Simulation summary

compound & space group & case & functional & result \\
\hline
Pb2 S1 Sn1 Te2 & P3m1, trigonal & +1.6% equibiaxial strain in (0001), other strain components zero & r2SCAN+rVV10 & strain energy E_s 4.925 meV/atom; average in-plane stress (tensile positive) 1.544 GPa \\
2H graphite (C) & - & +3.6% shear, axes [11-20] and [0001] & r2SCAN+rVV10 & strain energy E_s 0.182 meV/atom; shear stress 0.187 GPa \\
Hg4 Mg2 S1 Se5 & Cm, monoclinic & (100)-plane biaxial strain: -0.75% & PBEsol & strain energy E_s 0.625 meV/atom; average in-plane stress (tensile positive) -0.488 GPa \\
La6 Mn1 N2 Zn1 & I4/mmm, tetragonal & (110)-plane biaxial strain: +1.2% & MACE-MPA-0 (machine-learned potential) & strain energy E_s 1.848 meV/atom; average in-plane stress (tensile positive) 0.988 GPa \\
Ag1 Cu1 Hg1 S4 Sn1 & I-4, tetragonal & +1.5% equibiaxial strain in (100), other strain components zero & PBEsol & strain energy E_s 4.294 meV/atom; average in-plane stress (tensile positive) 1.990 GPa \\
Cl1 I2 Li3 & Imm2, orthorhombic & +1.5% equibiaxial strain in (001), other strain components zero & r2SCAN & strain energy E_s 1.556 meV/atom; average in-plane stress (tensile positive) 0.568 GPa \\
Br1 Cl1 Lu1 Sc1 Te2 & Pmm2, orthorhombic & (001)-plane biaxial strain: -3% & PET-OMAD-S+D3(BJ) (machine-learned potential) & strain energy E_s 16.98 meV/atom; average in-plane stress (tensile positive) -3.370 GPa \\
GaAlSSe2 & Cc & -1.5% biaxial strain in the (001) plane & r2SCAN & strain energy E_s 3.036 meV/atom; average in-plane stress (tensile positive) -1.394 GPa \\
B2 CoAl & Pm-3m & +3.6% shear strain between [110] and [001] & PET-MAD-S 1.6 (machine-learned potential) & strain energy E_s 7.263 meV/atom; shear stress 5.807 GPa \\
Cs2SeF2Cl4 & I4/mmm & +2.25% uniaxial strain along [110] & r2SCAN & strain energy E_s 0.591 meV/atom; uniaxial normal stress (compression negative) 0.292 GPa \\
Hg1 S1 Te3 Zn3 & P3m1, trigonal & (10-10)-plane biaxial strain: +0.8% & GAM & strain energy E_s 0.487 meV/atom; average in-plane stress (tensile positive) 0.426 GPa \\
β1-Cu3Al & Fm-3m, cubic & uniaxial strain ∥ [111]: +1.5%, transverse dimensions constant & EAM (force field) & strain energy E_s 2.260 meV/atom; uniaxial normal stress (compression negative) 3.706 GPa \\